Ca5Ge3 (space group I4/mcm) by r2SCAN+SOC (remark: doubtful: the average over energy may be far from the value at the Fermi level itself, and can even change the other way) => density of states within about 0.4 eV of the Fermi energy 0.468 states/eV per atom
triclinic CuTiO3 (space group P-1, #2), neutral Ti on the Cu site, 30 atoms per supercell by r2SCAN+rVV10 => total magnetization of the cell 0.972 μB, largest atomic spin magnetic moment 0.501 μB
orthorhombic Sc2SiGeO7 (space group Imma, #74) by DFT (r2SCAN) (remark: doubtful: the cell and its end members may not have kept one structure) => excess enthalpy over a mechanical mixture of Fd-3m Sc2Si2O7 and Fd-3m Sc2Ge2O7 2.129 meV atom⁻¹
monoclinic ordered Hf0.75Zr0.25S1.75Se0.25 (space group Pm, #6), neutral S vacancy (site 4 of 7), 24 atoms per supercell by r2SCAN+D3(BJ) (remark: doubtful: the moment doesn't fit the electron count, so bands are partly filled on this k-mesh) => total magnetization of the cell 1.605 μB, largest atomic spin magnetic moment 0.173 μB
orthorhombic GdMnGe2O7 (space group Cmme, #67), neutral interstitial Ar atom, 44 atoms per supercell by hybrid DFT (HSE06) => theoretical widest DOS gap near the Fermi level EF 3.515 eV, theoretical E_gap (HOMO-LUMO) 3.515 eV, total magnetization of the cell 44 μB, largest atomic spin magnetic moment 6.932 μB
sulphotsumoite (Bi3Te2S), Sn substitutional on Bi (next to 6 Te), 1/18 substitution by r2SCAN+D3(BJ) => lattice parameter a 4.302 angstrom, length of lattice vector c 23.89 angstrom, doped-site bond distance d_avg, averaged over the 6 nearest neighbours 3.122 angstrom, volumetric strain based on volume per atom -0.573 %
UPt (space group R-3m), (11-20) surface, 5.7 Å film by DFT (PBEsol) => density of states within about 0.2 eV of the Fermi energy 2.294 states/eV per atom, spin polarization near EF 38.08 %, largest atomic spin magnetic moment 1.513 μB
tetragonal Ni5SiSe2 (space group I4/mmm, #139), freestanding sheet, number of layers: 1 by v2-sregTM => density of states within about 0.2 eV of the Fermi energy 0.581 states/eV per atom
BaCuGe3, (100)-oriented film, ~9 Å thick, indexed on the ordered crystal's axes, outermost Cu replaced by Pt by DFT (PBEsol) => work function Φ 3.78 eV
niggliite (PtSn), Si substitutional on Pt, 1/16 substitution by DFT (r2SCAN) => density of states within about 0.4 eV of the Fermi energy 0.381 states/eV per atom
monoclinic Nb2WSi3Ge3 (space group C2, #5) by WC => theoretical band-gap energy 0.00 eV
Ag2In5Sn (space group Cm) by MACE-MPA-0 (machine-learned potential) => formation enthalpy 0.03 eV/atom
cubic ordered Mg0.5Zn0.5Sc (110) (space group Fm-3m, #225), thickness t = 7.3 Å by DFT (PBEsol) => density of states within about 0.2 eV of the Fermi energy 1.325 states/eV per atom
ilmenite-type CuVO3 (space group R-3, #148), Ta substitutional on Cu, 1/8 substitution by LDA+U => theoretical E_gap (HOMO-LUMO) 0.151 eV
L12 VPd3, Be substitutional on Pd, 1/24 substitution by DFT (r2SCAN) => lattice parameter a 3.869 angstrom, doped-site bond distance d_avg, averaged over the 12 nearest neighbours 2.687 angstrom, volumetric strain based on volume per atom -0.990 %
tetragonal BaMgCu (space group P4/nmm, #129), neutral Cu vacancy, 24-atom supercell, referenced to the pure elements by PET-OMat-S (machine-learned potential) (remark: doubtful: it relaxed to a cell whose proportions differ from the given one's by over 8%) => energy of formation 0.40 eV